Calculated properties

cubic BiIrTe [P213], neutral Ir-site vacancy, 48-atom cell, μi = μi(pure element) / PET-OMat-S (machine-learned potential) / defect formation energy 1.38 eV
In3AlP2Sb2 [Fmm2], neutral In-on-Al antisite, 32-atom cell, from the pure elements / PET-OMat-S (machine-learned potential) / defect formation energy 0.47 eV
hexagonal Rh6BaGe4 [P-6m2], neutral Ge-site vacancy (10-fold site), 33-atom cell, μi = μi(pure element) / DFT-HSE06 (remark: doubtful: it includes the strain energy of another functional's geometry) / defect formation energy 3.59 eV
orthorhombic AlGaBAs3 [Imm2], neutral Al-on-Ga antisite defect, 54-atom cell, μi = μi(pure element) / PBEsol+D3(BJ) (remark: doubtful: it includes the strain energy of another functional's geometry) / defect formation energy -0.13 eV
trigonal PdHfSi [P31m], neutral Pd-on-Si antisite defect (next to 3 Hf and 6 Pd), 27-atom cell, μi = μi(pure element) / WC (remark: doubtful: it includes the strain energy of another functional's geometry) / defect formation energy 1.01 eV
triclinic CuGeF6 [P-1], neutral F-site vacancy (site 2 of 3), 32-atom cell, μi = μi(pure element) / DFT-PBEsol / defect formation energy 2.85 eV
triclinic Al3In3P2Sb4 [P1], neutral P-site vacancy (next to 2 Al and 2 In), 24-atom cell, μi = μi(pure element) / PET-OMat-S (machine-learned potential) / defect formation energy 2.29 eV
TaWMo2Se8 [Cm], neutral Se vacancy (site 8 of 8), 24-atom cell, from the pure elements / PET-OMat-S (machine-learned potential) (remark: doubtful: it includes the strain energy of another functional's geometry) / defect formation energy 2.90 eV
monoclinic Pt2Sn2S7Te [Cm], neutral Te-on-Sn antisite defect (next to 5 S and 1 Te), 24-atom cell, μi = μi(pure element) / PET-OMat-S+D3(BJ) (machine-learned potential) / defect formation energy 1.65 eV
BeCu2GeTe4 [I-4], neutral Ge interstitial, 40-atom cell, from the pure elements / DFT-r2SCAN / defect formation energy 2.14 eV
TiCrIr6 [P4/mmm], neutral Ti vacancy, 32-atom cell, from the pure elements / DFT-r2SCAN / defect formation energy 5.24 eV
tetragonal Cu2TiGe [P4/mmm], neutral Cu-on-Ti antisite defect, 32-atom cell, μi = μi(pure element) / DFT-HSE06 (remark: doubtful: it includes the strain energy of another functional's geometry) / defect formation energy 1.74 eV
hexagonal In2ZnS4 [P63mc], neutral S-site vacancy (next to 3 In and 1 Zn), 42-atom cell, μi = μi(pure element) / vdW-DF-C09 (remark: doubtful: it includes the strain energy of another functional's geometry) / defect formation energy 2.09 eV
Mg14ZnGa [P-6m2], neutral Mg vacancy (next to 12 Mg), 48-atom cell, from the pure elements / DFT-r2SCAN (remark: doubtful) / defect formation energy 0.73 eV
tetragonal Cu2Ta3 [I4/mmm], neutral Cu-site vacancy, Cu-rich limit, 25-atom supercell / DFT (LDA) (remark: doubtful: it includes the strain energy of another functional's geometry) / defect formation energy 2.04 eV
monoclinic In7P4As3 [Cm], neutral As-on-In antisite defect (site 4 of 7), 42-atom cell, μi = μi(pure element) / DFT-HSE06 (remark: doubtful: it includes the strain energy of another functional's geometry) / defect formation energy 2.21 eV